Calculations on Ga4AlNP4 (#1) with PBEsol yield a formation enthalpy of -0.45 eV/atom. Calculations on a two-dimensional structure of NbZr3S8 (#166) (1 layer) with MACE-MPA-0 (machine-learned potential) (remark: doubtful: it includes the strain energy of another functional's geometry) yield a formation enthalpy of -1.36 eV/atom. With AM05, we obtain for ScGaSi2O7 (C2) (remark: doubtful: it includes the strain energy of another functional's geometry) a formation enthalpy of -2.72 eV/atom. Calculations on HgTi2Br4 (#12) with HSE06 (remark: doubtful: it includes the strain energy of another functional's geometry) yield a formation enthalpy of -1.11 eV/atom. Calculations on a sheet of Y2OBr2 (C2/m) (1 layer) with r²SCAN+D3(BJ) yield a formation enthalpy of -2.59 eV/atom. With r²SCAN+SOC, we obtain for Cu5YLa4 (#123) (remark: doubtful: it includes the strain energy of another functional's geometry) a formation enthalpy of -0.14 eV/atom. Calculations on Ta2NbSiC4 (P3m1) with PET-MAD-S 1.6 (machine-learned potential) yield a formation enthalpy of -0.10 eV/atom. Calculations on EuNiGe3 (I4mm) with SevenNet-l3i5 (machine-learned potential) yield a formation enthalpy of -0.55 eV/atom. With r²SCAN+rVV10, we obtain for a two-dimensional structure of SnGeSe3 (#14) (1 layer) a formation enthalpy of -0.28 eV/atom. With WC, we obtain for Li2BrI (Cm) (remark: doubtful: it includes the strain energy of another functional's geometry) a formation enthalpy of -1.50 eV/atom. With HSE06, we obtain for ZnLiPO4 (#82) a formation enthalpy of -2.31 eV/atom. With SevenNet-l3i5 (machine-learned potential), we obtain for baddeleyite (ZrO2) a formation enthalpy of -3.35 eV/atom. Experimentally, it has a formation enthalpy of -261.5 kcal/mol (monoclinic, 298 K).